Computed values

When Al2C3GaZr6 (C2/m, #12) (-3% (001) biaxial strain) is calculated with r2SCAN meta-GGA (remark: without LO-TO splitting), the ω_max(Γ) is 623 cm⁻¹.
When BaSr2Bi2 (P-3m1) is calculated with DFT (PBEsol) (remark: without LO-TO splitting), the ω_max(Γ) is 118 cm⁻¹.
We ran r2SCAN meta-GGA on AgAlScSn (Pmmm, #47) (using the ScAgGaSn cell parameters) (remark: without LO-TO splitting) and found that its ω_max(Γ) is 275 cm⁻¹.
We ran PET-OMat-S (machine-learned potential) on Ir2NbV (P4/mmm, #123) (remark: without LO-TO splitting) and found that its ω_max(Γ) is 287 cm⁻¹.
We ran PET-OMAD-S (machine-learned potential) on BaPdZn2 (R-3m, #166) (remark: without LO-TO splitting) and found that its ω_max(Γ) is 187 cm⁻¹.
We ran r2SCAN meta-GGA on Ruddlesden-Popper Ba2O4Sn (I4/mmm, #139) (remark: without LO-TO splitting) and found that its ω_max(Γ) is 605 cm⁻¹.
When In2Mg2S3Te2 (P-3m1, #164) is calculated with MACE-MPA-0+D3(BJ) (machine-learned potential) (remark: without LO-TO splitting), the ω_max(Γ) is 388 cm⁻¹.
We ran HSE06 hybrid DFT on Ru2Si (Fm-3m) (at 12 GPa) (remark: without LO-TO splitting) and found that its ω_max(Γ) is 435 cm⁻¹.
We ran DFT (PBEsol) on CuGe4Ni (R-3m, #166) (remark: without LO-TO splitting) and found that its ω_max(Γ) is 209 cm⁻¹.
We ran r2SCAN meta-GGA on GaAl3B2Sb6 (P3m1) (remark: without LO-TO splitting) and found that its ω_max(Γ) is 571 cm⁻¹.
We ran DFT (PBEsol) on Hf2VC (P63/mmc) (remark: without LO-TO splitting) and found that its ω_max(Γ) is 567 cm⁻¹.
When Cd2SSe3Zn2 (Amm2, #38) is calculated with CAM-B3LYP (remark: without LO-TO splitting), the ω_max(Γ) is 273 cm⁻¹.
When WRu3Co2 (P-6m2) is calculated with SevenNet-0 (machine-learned potential) (remark: without LO-TO splitting), the ω_max(Γ) is 317 cm⁻¹.
When Al4As4SZn (R3m, #160) (+0.8% (0001) biaxial strain) is calculated with DFT (PBEsol) (remark: without LO-TO splitting), the ω_max(Γ) is 440 cm⁻¹.
When Ba2BiNbO6 (C2/m, #12) is calculated with r2SCAN+D3(BJ)-ATM (remark: without LO-TO splitting), the ω_max(Γ) is 757 cm⁻¹.
When Al3Co (P4/mmm, #123) is calculated with PET-OMat-S (machine-learned potential) (remark: without LO-TO splitting), the ω_max(Γ) is 296 cm⁻¹.
When Fr2ScInI6 (Fm-3m) (on the lattice of Fr2YInI6) is calculated with r2SCAN meta-GGA (remark: without LO-TO splitting), the ω_max(Γ) is 182 cm⁻¹.
We ran PET-OMat-S (machine-learned potential) on AlMoNi2 (P4/mmm, #123) (remark: without LO-TO splitting) and found that its ω_max(Γ) is 323 cm⁻¹.
We ran DFT-LDA on Cl3Sn (C2/m, #12) (pressure: 8 GPa) (remark: doubtful: the cells may differ in a second way, such as a distortion that only some of them made, so their differences needn't come from the stated change; without LO-TO splitting) and found that its ω_max(Γ) is 373 cm⁻¹.
We ran DFT (PBEsol) on HfN4TaTi2 (I4/mmm, #139) (remark: without LO-TO splitting) and found that its ω_max(Γ) is 634 cm⁻¹.
When AuInTe4 (C2/m, #12) (+1.5% (001) biaxial strain) is calculated with HSE06 hybrid DFT (remark: without LO-TO splitting), the ω_max(Γ) is 186 cm⁻¹.
We ran DFT (PBEsol) on CuHg2AlTe4 (I-4) (remark: without LO-TO splitting) and found that its ω_max(Γ) is 306 cm⁻¹.
When Ti2Mo (I4/mmm) is calculated with PET-OMat-S (machine-learned potential) (remark: without LO-TO splitting), the ω_max(Γ) is 273 cm⁻¹.
When AsIn2Ni4SbTi4 (I-4, #82) is calculated with PET-OMat-S+D3(BJ) (machine-learned potential) (remark: without LO-TO splitting), the ω_max(Γ) is 294 cm⁻¹.